First-principles data

Formula, Case, Theory, Remark, Shortest lattice parameter of the pseudocubic cell [angstrom], Intermediate-length cell edge in the pseudocubic setting [angstrom], "max(apc, bpc, cpc) [angstrom]"
monoclinic (P21/c) ZrO2 with Gd on 6.25% of the cation sites and compensating vacancies on 1.56% of the O sites, "clamped to the polar phase's (001) plane at +2% biaxial strain, in its own lowest orientation, one quasi-random Zr30Gd2O63 cell", LDA, not checked against measurements, 5.139, 5.143, 5.320
"B:ZrO2 in the antipolar Pbca phase, 12.5 cation% B, with compensating V_O on 3.12% of O sites", "stress-free, one quasi-random Zr28B4O62 cell", r²SCAN, not checked against measurements, 5.053, 5.126, 5.235
"Mg:ZrO2 in the antipolar Pbca phase, 6.25 cation% Mg, with compensating V_O on 3.12% of O sites", "stress-free, one quasi-random Zr30Mg2O62 cell", r2SCAN+rVV10, not checked against measurements, 5.037, 5.109, 5.218
gadolinium-doped tetragonal Hf0.5Zr0.5O2 (space group P42/nmc) with Gd on 12.5% of its cation sites and compensating vacancies on 3.12% of its O sites, "clamped to the polar phase's (001) plane at 0% biaxial strain, in its own lowest orientation, one quasi-random Hf14Zr14Gd4O62 cell", LDA, "not checked against measurements; the tetragonal cell is distorted, and is tetragonal only on average", 5.044, 5.051, 5.206
t-phase ZrO2 (P42/nmc) doped with 6.25% Ta (cation-site basis) and 3.12% N (anion-site basis), "stress-free, one quasi-random Zr30Ta2O62N2 cell", r²SCAN, not checked against measurements, 5.092, 5.093, 5.242
monoclinic (P21/c) Hf0.5Zr0.5O2 with Sn on 6.25% of the cation sites, "stress-free, one quasi-random Hf15Zr15Sn2O64 cell", HSE06, not checked against measurements, 5.137, 5.172, 5.325
beryllium-doped tetragonal HfO2 (space group P42/nmc) with Be on 6.25% of its cation sites and compensating vacancies on 3.12% of its O sites, "stress-free, one quasi-random Hf30Be2O62 cell", HSE06, "not checked against measurements; the tetragonal cell is distorted, and is tetragonal only on average", 5.069, 5.070, 5.155
HfO2 with the antipolar Pbca structure, "clamped to the polar phase's (111) plane at -2% biaxial strain, in its own lowest orientation", r²SCAN, not checked against measurements, 4.974, 5.027, 5.194
monoclinic (P21/c) ZrO2 with Y on 6.25% and Ge on 3.12% of cation sites and compensating vacancies on 1.56% of O sites, "stress-free, one quasi-random Zr29Y2GeO63 cell", r²SCAN, not checked against measurements, 5.183, 5.226, 5.350
"(Al, Ce)-codoped HfO2 in the antipolar Pbca structure (6.25% and 3.12% cation substitution, respectively, with compensating vacancies at 1.56% of O sites)", "stress-free, one quasi-random Hf29Al2CeO63 cell", PBEsol, not checked against measurements, 4.995, 5.032, 5.198
monoclinic (P21/c) ZrO2 with La on 12.5% of the cation sites and compensating vacancies on 3.12% of the O sites, "clamped to the polar phase's (001) plane at 0% biaxial strain, in its own lowest orientation, one quasi-random Zr28La4O62 cell", r²SCAN, not checked against measurements, 5.150, 5.296, 5.399
lanthanum-doped tetragonal Hf0.5Zr0.5O2 (space group P42/nmc) with La on 6.25% of its cation sites and compensating vacancies on 1.56% of its O sites, "clamped to the polar phase's (001) plane at -1% biaxial strain, in its own lowest orientation, one quasi-random Hf15Zr15La2O63 cell", LDA, not checked against measurements, 4.972, 5.076, 5.173